First-principles data

Within r²SCAN shifted to the HSE06 gap, KNaMgO2 (C2/c) is found to have a refractive index in the long-wavelength limit of 1.62, an ε∞ of 2.63, a refractive index at a wavelength of 589 nm of 1.65, a Δn (long-wavelength limit) of 0.011, a Δn at 589 nm of 0.010 and an Abbe value of 31. TiP2S6 (Fdd2) was studied in r²SCAN shifted to the HSE06 gap, where its RI at 589 nm (along a) equals 2.50, its real part of the refractive index for E ∥ b at 589 nm equals 2.70 and its refractive index along the c axis at 589 nm equals 3.01. Pd14AgSe (Amm2) was studied in r2SCAN, where its Drude plasma frequency equals 2.82 eV, its r.m.s. Fermi speed equals 2.01 ×10⁵ m/s, its ρλ equals 14.6 ×10⁻¹⁶ Ω m², its ħω_p,min equals 2.26 eV, its Drude plasma energy (maximum over directions) equals 3.13 eV and its ρλ along the most favorable axis equals 11.6 ×10⁻¹⁶ Ω m². Within r²SCAN+U, BaLaFeTiO6 (F-43m) is found to have an energy above the convex hull of 51 meV per atom and a crystal density of 6.34 g/cm³. Within r²SCAN+rVV10, MgGa2Se4 (magnesium gallium selenide) (I-4) is found to have a shear modulus of elasticity of 21.5 GPa, an elastic modulus of 54.9 GPa, a Poisson's ratio σ of 0.27, a crystal density of 4.53 g/cm³, an inverse volume compressibility of 40.2 GPa and an elastic anisotropy (universal index) of 1.3. Within r²SCAN+rVV10 shifted to the HSE06 gap, YIn4Br7 (C2/m) is found to have a refractive index (589 nm, 30° from c) of 2.30, a real part of the refractive index for E ∥ b at 589 nm of 2.37 and an index of refraction at 46° to the a-axis for a wavelength of 589 nm of 2.52. Mg3Au4Ga2 (C2/m) was studied in r2SCAN, where its Drude plasma frequency equals 6.63 eV, its r.m.s. Fermi speed equals 10.7 ×10⁵ m/s, its ρλ equals 12.5 ×10⁻¹⁶ Ω m², its ħω_p,min equals 6.38 eV, its Drude plasma energy (maximum over directions) equals 6.90 eV and its ρλ along the most favorable axis equals 11.9 ×10⁻¹⁶ Ω m². Within r2SCAN, Hf2Be17 (R-3m) is found to have an average volume of hafnium atoms by Bader partitioning of 14.1 Å^3 and an average volume of beryllium atoms by Bader partitioning of 4.8 Å^3. Within r2SCAN, the Mössbauer hyperfine parameters of 119Sn in BaPd4SnP2 (P4/mmm) is found to have a Sn Mössbauer isomer shift with respect to CaSnO3 or SnO2 of 1.93 mm/s, a quadrupolar splitting for Sn of 0.39 mm/s, a main component Vzz of the EFG tensor at Sn of -4.65 ×10²¹ V/m² and a Sn-site field-gradient asymmetry parameter of 0.00. Within r²SCAN+U shifted to the HSE06 gap, CoMnCrO4 (Imma) is found to have a refractive index in the long-wavelength limit of 2.27, an ε∞ of 5.17, a refractive index at a wavelength of 589 nm of 2.40, a Δn (long-wavelength limit) of 0.016, a Δn at 589 nm of 0.033 and an Abbe value of 11. Within r²SCAN+rVV10, Rb2NaNpS4 (P2/m) is found to have a main component Vzz of the EFG tensor at Na of -0.43 ×10²¹ V/m², a Na-site field-gradient asymmetry parameter of 0.74, a magnitude of e²qQ/h at the Na site of 1.09 MHz and a position of the highest-frequency peak in the sodium NQR spectrum of 0.594 MHz. Within HSE06, LiFeMo2O8 (P-1) is found to have a theoretical energy band gap of 3.79 eV. Within r²SCAN+U, Ba2FeCmO6 (Fm-3m) is found to have an average volume of barium atoms by Bader partitioning of 22.1 Å^3, an average volume of iron atoms by Bader partitioning of 7.1 Å^3, a ⟨V_Bader⟩(Cm) of 14.4 Å^3 and an average volume of oxygen atoms by Bader partitioning of 13.0 Å^3. Ta3NiAl2N (Fd-3m) was studied in r2SCAN, where its bare intraband plasma frequency ħω_p equals 1.59 eV, its lowest bulk plasmon energy equals 20.44 eV, its solar energy absorption of an opaque layer equals 45 %, its visible transmittance T_vis at a film thickness of 10 nm equals 25 % and its average interband contribution to Im(ε) in the 800–2500 nm range equals 41. Na2InGaTe4 (I-4) was studied in HSE06, where its theoretical smallest direct gap equals 2.21 eV, its theoretical band gap in the presence of spin-orbit coupling equals 2.01 eV and its theoretical lowest direct bandgap including spin-orbit interaction equals 2.01 eV. PdCrF6 (P-1) was studied in r²SCAN+U shifted to the HSE06 gap, where its theoretical absorption onset energy minus bandgap equals 0.04 eV, its direct optical absorption onset E_onset at 10 μm⁻¹ equals 2.49 eV, its optical absorption coefficient for vertical transitions at a wavelength of 589 nm equals 0.00 per μm and its ideal solar cell efficiency for a 0.5 μm thick absorber with direct absorption only equals 15.5 %.